First-principles data

hexagonal GaN, Mn-on-Ga substitution neighboring a Cd-on-Ga substitution (Mn(Ga)–Cd(Ga)), charge +1, spin 1, about Cs symmetry, nucleus: Ga with 4 N at 1.92 to 2.03 Å, 3.2 Å from the atom with the most spin, mean of 2 alike by HSE06 (remark: the isotropic part lacks core polarization) → isotropic ⁶⁹Ga hyperfine coupling a 27.0 MHz, axial ⁶⁹Ga hyperfine coupling b (A∥ = a + 2b) 1.87 MHz
the reaction AlClI2* → AlClI* + I* on Al-terminated Ni2Al3(10-11) by optB88-vdW//rev-vdW-DF2 (remark: the same calculation in rev-vdW-DF2 missed its lab check) → activation barrier from the adsorbed reactant 0.26 eV, energy of the transition state relative to the gas-phase reactant -2.67 eV
Si2H6(ads) → 2 SiH3(ads) on TaSi2(10-12) (Si-terminated) with a preadsorbed Cl coverage of 9.2 nm⁻², lateral cell area: 1.53 nm² by harmonic transition-state theory on RPBE//rev-vdW-DF2 (remark: the surface itself rearranges; the layer rearranges into a higher form than its reference, and a lower one may exist; the layer has a lower arrangement that the search missed; counts from the reactant's rearranged layer; the top may be too high, as its layer is in a higher form than the reactant's; may include a further rebuilding of the surface; the layer is metastable; only an estimate, as no saddle converged) → log10 of the backward rate constant in s⁻¹ (300 °C, per site at unit coverages) 7.5
CH3CHNCH3(ads) → CH3CNCH3(ads) + H(ads) on Al-terminated NiAl(100) by rev-vdW-DF2 → C-H distance in the transition state (breaking bond) 1.49 Å, magnitude of the transition state's imaginary frequency (rigid slab) 688 cm-1, net Bader charge on the adsorbate in the transition state -1.54 e, zero-point correction to the forward barrier -0.15 eV
a-In–Ga–Zn–O with cation ratio In:Ga:Zn = 5:1:3, O atom (bonded to 1 In and 3 Zn; 2.91 Å from the defect) at interstitial H (charge -1; as a hydroxyl; nearest metals Zn at 2.5 Å, Zn at 2.8 Å, In at 2.8 Å, In at 2.8 Å and Zn at 2.8 Å) by LAK on r²SCAN geometries (remark: such values missed their lab check; a learned potential made the glass; it may ionize in a larger cell; metals trap two of the electrons, and in HSE06 such forms are almost never as stable as charge +1; includes a lasting rearrangement of the glass) → quadrupole coupling C_Q of ¹⁷O 1.76 MHz
Si–O bond rupture in Si(OH)3-OH on reaction with HF in aqueous medium, 4 extra explicit H2O, [etchant] = 1 M, associative pathway by ωB97M-V/SMD//B3LYP-D4 (remark: this method missed its lab check) → Gibbs energy of the reactant complex relative to the separated reactants (25 °C) 17.7 kJ/mol, Gibbs energy of the first transition state relative to the separated reactants (Si-F forms, 25 °C) 60.4 kJ/mol, Gibbs energy of the first intermediate relative to the separated reactants (adduct, 25 °C) 34.9 kJ/mol, Gibbs energy of the second intermediate relative to the separated reactants (adduct, 25 °C) 17.5 kJ/mol, Gibbs energy of the third transition state relative to the separated reactants (Si-O breaks, 25 °C) 22.4 kJ/mol, Gibbs energy of the product complex relative to the separated reactants (25 °C) -3.4 kJ/mol
gaseous RuF4I by ωB97M-V//ωB97X-D3(BJ) → ground-state spin multiplicity 4
reaction Si3H8* → SiH3SiH2* + SiH3* on Si-terminated PtSi(011) (axes b < a < c) precovered with 4.4 PF3 per nm², lateral cell area: 1.58 nm² by RPBE//rev-vdW-DF2 (remark: the layer has a lower arrangement that the search missed; the layer rearranges into a lower form than its reference; the search may have missed a lower arrangement of the layer; only an estimate, as no saddle converged) → energy of the transition state relative to the gas-phase reactant 0.77 eV, energy of the transition state less that on the clean surface, both relative to the gas -0.38 eV
gaseous Ge(NH2)2, name: diamidogermanium by G0W0@ωB97X-D3(BJ)//ωB97X-D3(BJ) (remark: not checked against measurements) → binding energy of occupied level 8 (counted from the highest, with levels of like energy grouped) 25.9 eV, binding energy of occupied level 9 (counted from the highest, with levels of like energy grouped) 26.6 eV
CH incorporated substitutionally on the sulfur sublattice of a free-standing GaS monolayer by HSE06 (remark: such values missed their lab check) → transition level above valence band (+1/0) 0.69 eV, transition level below conduction band (+1/0) 2.55 eV, transition level relative to the vacuum level (+1/0) -6.09 eV, transition level above valence band (0/-1) 0.93 eV, transition level below conduction band (0/-1) 2.31 eV, transition level relative to the vacuum level (0/-1) -5.84 eV
aqueous cleavage of the Zn-O bond of Zn(OH)(H2O)2-OSn(OH)3 (a cluster model of an oxide of In, Ga, Zn or Sn, such as IGZO or ITO) by H2O2 (keeping its O-O bond), 3 additional explicit water molecules, 1 M etchant, pathway in which the metal first binds the incoming group by ωB97M-V/SMD//B3LYP-D4 (remark: this method missed its lab check; the metal has fewer neighbors than in many solids, so may react far more easily than its film; the metal may hold too few waters; ωB97M-V's barriers on metals are below measured ones; forms with a further bridge, which can be much lower, were left out) → Gibbs energy barrier at 25 °C (largest rise from the reactants or any minimum reached first) 35.7 kJ/mol, log10 of the Eyring rate per bond in s⁻¹ (25 °C, 1 mol/L of etchant) 6.5
substitutional Mn on the Al site of the Σ9(221)[1-10] symmetric tilt grain boundary in CsCl-type RuAl, solute coverage 1.25 atoms/nm² by r²SCAN + Landauer transport (remark: this method missed its lab check on pure metals' clean boundaries; the solute hardly binds there; the solute's site lies off the boundary plane; what a magnetic solute adds depends strongly on the functional; may not be converged) → specific resistance added to the clean boundary's 0.108 fΩ m², specific resistance 0.958 fΩ m², mean electron reflection probability 56.9 %, Landauer conductance per area 0.5938 ×10¹⁵ S/m²
monoclinic HfO2, Y-on-Hf substitution neighboring a W-on-Hf substitution (Y(Hf)–W(Hf)), charge -1, spin 1, about C1 symmetry, nucleus: Hf with 7 O at 2.00 to 2.29 Å, 3.4 Å from the atom with the most spin by DD-PBE0 on HSE06 geometries (remark: hardly checked against measurements for such a metal; the isotropic part lacks core polarization) → isotropic ¹⁷⁷Hf hyperfine coupling a 4.44 MHz, axial ¹⁷⁷Hf hyperfine coupling b (A∥ = a + 2b) 0.41 MHz
diamond cubic Si (space group Fd-3m), Ga on Si's site next to Se on Si's site, in its lowest form at each charge by DD-r²SCAN → transition level above valence band (+1/0) 0.86 eV, pressure coefficient of the transition level's height above the valence band (+1/0) -5 meV/GPa, pressure coefficient of the transition level's depth below the conduction band (+1/0) -12 meV/GPa
H interstitial in amorphous In-Ga-Zn-O (In:Ga:Zn = 1:1:2), 162-atom supercell, sample 6, EF at the CBM, referenced to ½H2 by HISS (remark: a learned potential made the glass; the activation energy is too high, to judge by measurements) → lowest formation energy plus long-range migration barrier (charge +1) 0.48 eV
Ta4N5 (space group I4/m, tetragonal), C at an interstitial site (C(i)), minimum-energy position, C with 1-fold N coordination, matrix N forced off lattice sites, for CH4 decomposing to dissolved C and free H2 by r2SCAN (remark: not checked against measurements) → solution energy (without zero-point energy) 4.36 eV, solution energy (with zero-point energy) 3.84 eV